First-principles data

Calculations on LaScPd2 (P4/mmm) with PBEsol yield a volume of 20 Å³ per atom.

Calculations on MgCd2Hg2O5 (C2/m) with MACE-MPA-0 (machine-learned potential) yield a volume of 14 Å³ per atom.

Calculations on a silicon dopant on an antimony site (SiSb) in Mn2Ni9Sb (P4/mmm) (sublattice concentration 1/4) with r²SCAN yield a density of states within about 0.4 eV of the Fermi level of 0.587 states/eV per atom, a spin polarisation near the Fermi level of -28.34 %, a net spin moment of the cell of 47.69 μB and a largest spin moment on one atom of 3.655 μB.

Calculations on V2SnPtS7Te (Cm) with SevenNet-0 (machine-learned potential) yield a bulk modulus of 37 GPa.

Calculations on CsKSiF2Br2Cl2 (F222) with MS2 yield a calculated band gap of 4.5 eV.

Calculations on a (100)-oriented surface of PuPt2Si2 (P4/nmm) (4.2 Å thick) with LDA (remark: not the ground state; doubtful: differences from other cells or methods may come from unequal k-meshes, smearings or other settings) yield a largest spin moment on one atom of 4.956 μB.

With HSE06, we obtain for the (110) surface of Ca2Ge3O8 (C2/m) (5.1 Å film) a mean distance to the nearest neighbour of 1.833 Å, a distance between the film's outermost nuclei of 4.927 Å and a shortest distance between two atoms of 1.692 Å.

With MACE-MPA-0+D3(BJ) (machine-learned potential), we obtain for an oxygen dopant on a nitrogen site (ON) (site 2 of 4) in SnSi2N4 (Cc) (sublattice concentration 1/16) a substitution energy of -2.4 eV.

Calculations on neutral antisite magnesium on the silver sublattice (MgAg) in BaMg2Ag4 (I4/mmm) (supercell size: 28 atoms) with r²SCAN yield a density of states within about 0.4 eV of the Fermi level of 0.384 states/eV per atom.

Calculations on Na substituting for Ca in CaIn3 (P63/mmc) (1 in 6) with OFR2 yield a density of states within about 0.4 eV of the Fermi level of 0.504 states/eV per atom.

With r²SCAN, we obtain for a cadmium dopant on an aluminum site (CdAl) in Co2AlSi2 (P-3m1) (sublattice concentration 1/9) a density of states within about 0.4 eV of the Fermi level of 0.353 states/eV per atom.

Calculations on a (100)-oriented surface of Ti2PtAl3 (Cmmm) (9.5 Å thick) with r²SCAN yield a surface energy of 2.0 J/m².

With r2SCAN+rVV10, we obtain for a (11-20)-oriented surface of CsScMnBr6 (P312) (13.6 Å thick) a magnetic moment of 0.6 μB per atom.

With HISS, we obtain for a (100)-oriented surface of FePt2Ni (I-4m2) (5.6 Å thick) a calculated band gap of 0.0 eV.

Calculations on a (001)-oriented surface of PdAgF4 (P21/c) (5.6 Å thick) with WC yield a work function of 6.9 eV.

With r²SCAN, we obtain for the (101) surface of Ba4AsP (P4/mmm) (17.6 Å film) a work function of 2.0 eV.

With PBEsol, we obtain for a rhodium dopant on a magnesium site (RhMg) in orthorhombic MgSiN2 (Pna21) (sublattice concentration 1/8) a substitution energy of 4.9 eV.

With r²SCAN, we obtain for Sc4GeTe4 (C2/m) a volume of 27 Å³ per atom.

Calculations on SnGe3Se3Te (Amm2) with HSE06 yield a calculated band gap of 0.6 eV.

Calculations on the (11-20) surface of NbAuAl (P-6m2) (10.9 Å film) with PBEsol yield a surface energy of 1.8 J/m².

Calculations on a (11-20)-oriented surface of RbTlZn2Sb2 (P-3m1) (9.0 Å thick) with LDA yield an electron affinity of 3.2 eV.

Calculations on a neutral missing aluminum atom (VAl) (next to 8 Al and 2 Fe) in LaFeAl11 (P-1) (supercell size: 26 atoms) with HSE12 yield a density of states within about 0.4 eV of the Fermi level of 0.339 states/eV per atom.

Calculations on Te substituting for Se (site 5 of 5) in HfPt2SSe5 (P3m1) (1 in 20) with HSE06+D3(BJ) yield a calculated gap between filled and empty levels of 0.000 eV.

Calculations on a (100)-oriented surface of BaSrMg2Bi4 (I4mm) (6.9 Å thick) with SOGGA yield a work function of 3.8 eV.